vdW-DF predicts that the (110) surface of HgTl (space group Pm-3m) (10.6 Å film) (remark: doubtful) has a density of states within about 0.2 eV of the Fermi level of 0.598 states/eV per atom. HSE03 gives the (110) surface plane of MgFe<sub>4</sub>Rh<sub>5</sub> (space group P4/mmm) (6.3 Å thick layer) a density of states within about 0.2 eV of the Fermi level of 0.405 states/eV per atom, a spin polarisation near the Fermi level of -49.67 % and a largest spin moment on one atom of 3.667 μB. LDA predicts that VPdS<sub>2</sub> (space group P-6m2) has a density of states within about 0.2 eV of the Fermi level of 0.639 states/eV per atom and a mean Fermi velocity of 2.847 10⁵ m/s. HSE03+SOC predicts that the (11-20) surface plane of WMo<sub>2</sub>CrN<sub>4</sub> (space group P-6m2) (7.0 Å thick layer) has a density of states within about 0.2 eV of the Fermi level of 0.322 states/eV per atom. GGA-PBEsol gives the (010) surface plane of VW<sub>2</sub>GeSi<sub>5</sub> (space group Fmm2) (20.4 Å thick layer) a density of states within about 0.2 eV of the Fermi level of 0.462 states/eV per atom. r²SCAN gives the (100) surface of Ti3GaC (space group P4/mbm) (5.8 Å film) a density of states within about 0.2 eV of the Fermi level of 0.946 states/eV per atom. GGA-PBEsol gives the (0001) surface plane of Pd<sub>3</sub>Se<sub>2</sub> (space group R32) (5.2 Å thick layer) a density of states within about 0.2 eV of the Fermi level of 1.043 states/eV per atom. GGA-PBEsol gives the (100) surface plane of Ti<sub>6</sub>CoCu (space group I4/mmm) (6.3 Å thick layer) a density of states within about 0.2 eV of the Fermi level of 1.411 states/eV per atom. optPBE-vdW gives the (110) surface plane of RhNi<sub>4</sub> (space group I4/mmm) (7.2 Å thick layer) a density of states within about 0.2 eV of the Fermi level of 1.713 states/eV per atom, a spin polarisation near the Fermi level of -57.26 % and a largest spin moment on one atom of 0.829 μB. GGA-PBEsol predicts that the (100) surface of BaAu3Si (space group I4mm) (4.7 Å film) has a density of states within about 0.2 eV of the Fermi level of 0.581 states/eV per atom. r²SCAN predicts that Cr<sub>2</sub>CoGe (space group F-43m) has a density of states within about 0.2 eV of the Fermi level of 0.541 states/eV per atom, a mean Fermi velocity of 1.832 10⁵ m/s, a spin polarisation near the Fermi level of 99.14 % and a largest spin moment on one atom of 3.170 μB. TM predicts that HfTa<sub>2</sub>Se<sub>6</sub> (space group C2/m) has a density of states within about 0.2 eV of the Fermi level of 0.499 states/eV per atom. GGA-PBEsol predicts that the (0001) surface plane of MgNi<sub>2</sub>Cu<sub>3</sub> (space group R-3m) (6.3 Å thick layer) (remark: doubtful) has a density of states within about 0.2 eV of the Fermi level of 0.606 states/eV per atom. LDA predicts that a sheet of VSnS<sub>4</sub> (space group P2/c) (2 layers thick) has a density of states within about 0.2 eV of the Fermi level of 0.347 states/eV per atom and a largest spin moment on one atom of 0.893 μB. HSE predicts that the (001) surface plane of NbNiAs (space group Pnma) (3.6 Å thick layer) has a density of states within about 0.2 eV of the Fermi level of 0.781 states/eV per atom. r²SCAN gives the (101) surface of Hf4Ru5Sn (space group P4/mmm) (9.5 Å film) a density of states within about 0.2 eV of the Fermi level of 0.416 states/eV per atom. r²SCAN predicts that the (10-10) surface plane of LaNiIn (space group P-62m) (6.4 Å thick layer) has a density of states within about 0.2 eV of the Fermi level of 0.763 states/eV per atom. OFR2 gives NbVMo<sub>2</sub> (space group Fm-3m) a density of states within about 0.2 eV of the Fermi level of 0.684 states/eV per atom and a mean Fermi velocity of 6.562 10⁵ m/s. r²SCAN predicts that the (010) surface plane of HfTiNiSi<sub>3</sub> (space group Amm2) (5.6 Å thick layer) has a density of states within about 0.2 eV of the Fermi level of 0.901 states/eV per atom. r²SCAN+SOC predicts that the (100) surface of SrMg2InSn (space group I4mm) (9.3 Å film) (remark: doubtful) has a density of states within about 0.2 eV of the Fermi level of 0.328 states/eV per atom. WC gives Y<sub>2</sub>PdAuAl<sub>4</sub> (space group Amm2) a density of states within about 0.2 eV of the Fermi level of 0.266 states/eV per atom. vdW-DF3-opt2 predicts that a (100) film of MoB (slab thickness of about 8 Å) has a density of states within about 0.2 eV of the Fermi level of 0.662 states/eV per atom. TASK gives a (001) film of CoNi2Al2 (about 7 Å thick (on the ordered crystal's own axes), with Cu for the outermost Ni) a density of states within about 0.2 eV of the Fermi level of 0.333 states/eV per atom, a spin polarisation near the Fermi level of 35.24 % and a largest spin moment on one atom of 0.472 μB. GGA-PBEsol gives a (110) film of TiTaMn (around 11 angstroms thick, outermost manganese swapped out for vanadium) a density of states within about 0.2 eV of the Fermi level of 1.127 states/eV per atom. GGA-PBEsol gives the (010) surface plane of Ba<sub>2</sub>YS<sub>3</sub> (space group C2/m) (12.6 Å thick layer) a density of states within about 0.2 eV of the Fermi level of 0.400 states/eV per atom. r²SCAN+rVV10 gives the (100) surface plane of Rh<sub>3</sub>Sn<sub>4</sub> (space group C2/m) (12.5 Å thick layer) a density of states within about 0.2 eV of the Fermi level of 0.447 states/eV per atom. r²SCAN+D3(BJ) gives Y5PtTe4 (space group I4/mmm) (remark: doubtful) a density of states within about 0.2 eV of the Fermi level of 0.572 states/eV per atom. HSE predicts that the (110) surface of Gd2AgZn (space group P4/mmm) (7.6 Å film) has a density of states within about 0.2 eV of the Fermi level of 0.699 states/eV per atom, a spin polarisation near the Fermi level of 17.19 % and a largest spin moment on one atom of 7.465 μB. LDA gives the (110) surface plane of Co<sub>2</sub>Pt (space group I4/mmm) (9.3 Å thick layer) a density of states within about 0.2 eV of the Fermi level of 1.165 states/eV per atom, a spin polarisation near the Fermi level of -64.49 % and a largest spin moment on one atom of 1.841 μB. GGA-PBEsol predicts that the (100) surface plane of CoCu<sub>4</sub>Al<sub>5</sub> (space group C2/m) (5.0 Å thick layer) has a density of states within about 0.2 eV of the Fermi level of 0.524 states/eV per atom. r²SCAN+D3(BJ) gives the (101) surface plane of YPdAs<sub>2</sub> (space group P4/nmm) (11.1 Å thick layer) a density of states within about 0.2 eV of the Fermi level of 0.532 states/eV per atom. v2-sregTM gives the (100) surface of Pd3S (space group Cmcm) (14.6 Å film) a density of states within about 0.2 eV of the Fermi level of 0.472 states/eV per atom.